Calculated properties

Within r²SCAN, PdPt15Si24 (P3m1) is found to have a volume of 15.9 Å³ per atom.
Within r²SCAN, an O interstitial defect (O_i) in BaTi2Ir2 (No. 139) is found to have a binding energy of one added O atom of 3.62 eV and a volume that one added O atom takes up of 37.1 Å³.
TiOF (P21/c) was studied in r²SCAN (remark: the magnetic order is undecided), where its magnetic moment equals 0.33 μB per atom.
The (010) facet of orthorhombic LaTiO3 was studied in r²SCAN+rVV10, where its surface energy equals 1.60 J/m².
Within r²SCAN+rVV10, In2Se (No. 164) is found to have a bulk modulus of 36 GPa.
pyrochlore-type PbTcO3 was studied in r²SCAN, where its volume equals 13.9 Å³ per atom.
Within r²SCAN, La2Pt2Bi (P4/mbm) is found to have a bulk modulus of 87 GPa.
Within r²SCAN, Pd2Ga (Pnma) is found to have a bulk modulus of 166 GPa.
Ti4Rh3 (No. 148) was studied in r²SCAN, where its mean energy of a set of vacancies equals 0.80 eV.
U4Os7Si6 (No. 229) (no spin) was studied in r²SCAN, where its volume equals 16.0 Å³ per atom.
Within DD-RSH-CAM, zinc blende CuBr is found to have a computed band gap by DD-RSH-CAM of 3.79 eV. Measurements on CuBr (F-43m) find a band gap of 3.08 eV (γ, cubic, direct, at low temperature).
InSnBr3 (No. 161) was studied in DD-r²SCANH with spin-orbit coupling, where its excess of the least direct gap over the band gap by DD-r2SCANH equals 0.00 eV.
Within r²SCAN+rVV10, Bi8MoSb3S16Br4 (No. 2) is found to have a magnetic moment of 0.00 μB per atom.
Sb6As2Te3 (No. 166) was studied in r²SCAN+D4, where its volume equals 29.5 Å³ per atom.
Pr3Re2O9 (No. 2) was studied in r²SCAN, where its formation energy equals -2.81 eV per atom.
Within r²SCAN, Tl5BiTe4 (C2/m) is found to have a volume of 36.8 Å³ per atom.
Within r²SCAN, ilmenite-type LiNbO3 is found to have a formation energy of -2.78 eV per atom. Measurements on LiNbO3 (hexagonal, R3c) find a formation enthalpy of -1365.2 kJ/mol (298 K).
Within r²SCAN, a neutral Cu monovacancy (VCu) in stannite CuZn2InS4 is found to have a change of the net moment by a vacancy of 0.00 μB.
FeO (No. 15) was studied in r²SCAN+U, where its formation energy equals -1.43 eV per atom. In experiments on FeO (Fm-3m), the formation enthalpy is -265 kJ/mol (298 K).
Within r²SCAN, LaSc3Te6 (No. 11) is found to have a volume of 30.5 Å³ per atom.
Within r²SCAN, Sr7Mg16CdO24 (No. 42) is found to have a volume of 12.1 Å³ per atom.
Within r²SCAN, Ag7Cu(P2O7)4 (No. 5) (remark: without LO-TO splitting) is found to have a highest zone-center phonon of 1141 cm⁻¹.
The (110) surface of TiTaTc2 (Fm-3m) was studied in r²SCAN, where its adsorption energy of O by r2SCAN equals -2.409 eV.
Ti2WO6 (No. 14) was studied in r²SCAN, where its density equals 6.51 g/cm³, its energy above competing phases equals 22 meV/atom and its cohesive energy equals 6.72 eV/atom.
hexagonal Pd2Ge (No. 189) (no spin) was studied in r²SCAN, where its formation energy equals -0.52 eV per atom.
Within r²SCAN, TaFe2B2 (P4/mbm) is found to have a volume of 10.2 Å³ per atom.
Within r²SCAN, CsBiTe2 (R-3m) is found to have a density of 5.98 g/cm³, an energy above competing phases of -13 meV/atom and a cohesive energy of 2.61 eV/atom.
The (11-1) surface of Cu2HgGeTeSe3 (Cm) was studied in r²SCAN, where its surface energy equals 0.37 J/m².
Sc4V2O9 (No. 165) was studied in r²SCAN+U, where its volume equals 11.2 Å³ per atom.
Within HSE, antifluorite K2O (Fm-3m) is found to have a formation energy of -0.97 eV per atom. Experimentally, K2O (Fm-3m) has a formation enthalpy of -86.4 kcal/mol, or -1.25 eV/atom (anti-fluorite, 298 K).
TaNb2VSe8 (No. 160) was studied in r²SCAN+rVV10 (remark: the magnetic order is undecided), where its largest atomic moment equals 1.14 μB, its magnetisation equals 0.16 T, its size of the spin polarisation at Fermi level equals 42 % and its lead of parallel spins over the best other order equals 1 meV per magnetic atom.
CaCd11Zn4Se16 (No. 121) was studied in r²SCAN+rVV10, where its shear modulus equals 15 GPa and its Young's modulus equals 42 GPa.